KGeAsCl2 [P-6m2], under an applied pressure of 3 GPa; MACE-MPA-0 (machine-learned potential); V/N: 27 Å³/atom